First-principles data

Formula & Case & Method & Remark & Result \\
\hline
amorphous In-Ga-Zn oxide (In:Ga:Zn = 1:4:1) & Ga atom (neighbours O at 1.90, 1.90, 1.90 and 2.14 Å; H at 1.68 Å; nearest metal Zn at 2.85 Å; 1.68 Å from the defect) at interstitial H (charge -1; as H on metal; nearest metals Ga at 1.7 Å, Zn at 1.9 Å, Zn at 2.6 Å, Ga at 3.1 Å and Ga at 3.3 Å) & r²SCAN & such values missed their lab check; a learned potential made the glass; usually not the lowest form at this charge & ⁷¹Ga quadrupole coupling C_Q (eQV_zz/h) 18.1 MHz; asymmetry ηQ of the quadrupole coupling tensor 0.80 \\
a-GaZnO (Ga:Zn = 5:1) & Ga atom (bonded to 5 O at 1.83 to 2.05 Å), pristine structure from quench run 4 & r2SCAN with semicore states & such values missed their lab check; a learned potential made the glass & ⁷¹Ga quadrupole coupling C_Q (eQV_zz/h) 14.4 MHz \\
amorphous In-Ga-Zn oxide (In:Ga:Zn = 2:3:1) & Ga atom (bonded to 4 O at 1.81 to 1.87 Å) (the higher in coupling of 2 such), defect-free, quenched sample 4 & LAK on r2SCAN geometries & such values missed their lab check; a learned potential made the glass & ⁷¹Ga quadrupole coupling C_Q (eQV_zz/h) 19.5 MHz \\
amorphous Ga-Zn oxide (Ga:Zn = 2:1) & Ga atom (bonded to 4 O; 2.90 Å from the defect) at interstitial H (charge -1; as H on metal; nearest metals Ga at 1.6 Å, Zn at 2.1 Å, Zn at 2.8 Å, Ga at 2.9 Å and Zn at 3.5 Å) & LAK on r2SCAN geometries & such values missed their lab check; a learned potential made the glass; usually not the lowest form at this charge; includes a lasting rearrangement of the glass; the sign means little, as η is near 1 & ⁷¹Ga quadrupole coupling C_Q (eQV_zz/h) -19.9 MHz \\
amorphous mixed oxide of indium, gallium and zinc in the atomic proportions 1:2:1 & Ga atom (bonded to 5 O; 3.97 Å from the defect) at interstitial H (charge +1; as a hydroxyl; nearest metals Ga at 2.4 Å, Ga at 2.4 Å, Zn at 2.6 Å, Zn at 2.7 Å and In at 2.8 Å) & LAK on r2SCAN geometries & such values missed their lab check; a learned potential made the glass & ⁷¹Ga quadrupole coupling C_Q (eQV_zz/h) 16.6 MHz \\
a-InGaO (In:Ga = 1:5) & Ga atom (with a share of the trapped electrons; neighbours O at 1.89, 2.00 and 2.04 Å; nearest metal Ga at 2.83 Å; 1.51 Å from the defect) at an O vacancy (charge 0; the missing O was bonded to 4 Ga; nearest metals Ga at 1.5 Å, Ga at 2.0 Å, Ga at 2.3 Å, Ga at 2.4 Å and Ga at 3.3 Å) & LAK on r2SCAN geometries & such values missed their lab check; a learned potential made the glass & ⁷¹Ga quadrupole coupling C_Q (eQV_zz/h) 27.5 MHz; asymmetry ηQ of the quadrupole coupling tensor 0.79 \\
a-InGaO (In:Ga = 2:1) & Ga atom (neighbours O at 1.95, 1.95, 1.97, 1.97 and 2.08 Å; H at 1.74 Å; nearest metal In at 2.78 Å; 1.74 Å from the defect) at an O vacancy holding one H (charge -1; as H on metal; the missing O was bonded to 2 In and 1 Ga; nearest metals Ga at 1.8 Å, In at 2.0 Å, In at 2.4 Å, In at 3.4 Å and In at 3.5 Å) & HSE06 on r2SCAN geometries & such values missed their lab check; a learned potential made the glass; it may ionize in a larger cell; metals trap two of the electrons, and in HSE06 such forms are almost never as stable as charge +1; includes a lasting rearrangement of the glass & ⁷¹Ga quadrupole coupling C_Q (eQV_zz/h) 9.5 MHz; asymmetry ηQ of the quadrupole coupling tensor 0.76 \\
Ga₂O₃ in the amorphous phase & Ga atom (with a share of the trapped electrons; neighbours O at 1.88, 1.90, 2.06 and 2.08 Å; nearest metal Ga at 2.41 Å; 3.46 Å from the defect) at interstitial H (charge -1; as a hydroxyl; nearest metals Ga at 2.4 Å, Ga at 2.6 Å, Ga at 2.6 Å, Ga at 2.7 Å and Ga at 2.8 Å) & HSE06 on r2SCAN geometries & such values missed their lab check; a learned potential made the glass; metals trap two of the electrons; includes a lasting rearrangement of the glass & ⁷¹Ga quadrupole coupling C_Q (eQV_zz/h) -26.1 MHz; asymmetry ηQ of the quadrupole coupling tensor 0.59 \\
amorphous mixed oxide of indium, gallium and zinc in the atomic proportions 3:2:1 & Ga atom (bonded to 4 O; 3.76 Å from the defect) at interstitial H (charge -1; as H on metal; nearest metals Zn at 1.7 Å, In at 1.8 Å, In at 2.6 Å, In at 3.3 Å and Ga at 3.7 Å) & r²SCAN & such values missed their lab check; a learned potential made the glass; usually not the lowest form at this charge & ⁷¹Ga quadrupole coupling C_Q (eQV_zz/h) 13.3 MHz; asymmetry ηQ of the quadrupole coupling tensor 0.45 \\
a-GaZnO (Ga:Zn = 1:1) & Ga atom (bonded to 4 O; 3.65 Å from the defect) at an O vacancy holding one H (charge +1; as H on metal; the missing O was bonded to 2 Ga and 1 Zn; nearest metals Ga at 1.8 Å, Zn at 2.0 Å, Ga at 2.8 Å, Ga at 3.5 Å and Ga at 3.6 Å) & LAK on r2SCAN geometries & such values missed their lab check; a learned potential made the glass & ⁷¹Ga quadrupole coupling C_Q (eQV_zz/h) -16.3 MHz \\
a-InGaO (In:Ga = 1:2) & Ga atom (bonded to 4 O; 2.92 Å from the defect) at interstitial H (charge -1; as a hydroxyl; nearest metals Ga at 2.3 Å, Ga at 2.5 Å, In at 2.5 Å, Ga at 2.9 Å and In at 3.0 Å) & r²SCAN & such values missed their lab check; a learned potential made the glass; metals trap two of the electrons, and in HSE06 such forms are almost never as stable as charge +1; includes a lasting rearrangement of the glass & ⁷¹Ga quadrupole coupling C_Q (eQV_zz/h) -13.6 MHz; asymmetry ηQ of the quadrupole coupling tensor 0.40 \\
amorphous mixed oxide of indium, gallium and zinc in the atomic proportions 1:3:6 & Ga atom (with a share of the trapped electrons; neighbours O at 1.86, 1.87 and 1.96 Å; nearest metal Zn at 2.46 Å; 1.39 Å from the defect) at an O vacancy (charge 0; the missing O was bonded to 1 Ga and 3 Zn; nearest metals Ga at 1.4 Å, Zn at 1.7 Å, Zn at 1.8 Å, Zn at 2.5 Å and Zn at 3.5 Å) & LAK on r2SCAN geometries & such values missed their lab check; a learned potential made the glass & ⁷¹Ga quadrupole coupling C_Q (eQV_zz/h) -19.3 MHz; asymmetry ηQ of the quadrupole coupling tensor 0.65 \\